formula  case  method  remark  reaction energy (each species adsorbed separately) [eV]
the reaction CHCHCCCH* → CHCHC* + CHC* on Ni/Si-terminated NiSi(111)  -  rev-vdW-DF2  not checked against measurements  0.48
reaction Cu(hfac)(cod)* + O* → Cu(CF3C(O)CC(CF3)O)(cod)* + OH* on Cu(111)  cod: 1,5-cyclooctadiene, hfac: hexafluoroacetylacetonate  optB88-vdW//rev-vdW-DF2  this method puts whole depositions too far uphill  -0.16